- P replacing Si at a Si dangling bond with two C and one N back bonds near the 4H-SiC(11-20)/nitrided SiO₂ interface, depth 0.7 Å in 4H-SiC, interface 1: r²SCAN (remark: one site in one model; not checked against measurements) passivation reaction energy (negative if exothermic) exchanging atoms with black P and Si (Fermi level at mid-gap of 4H-SiC) 0.08 eV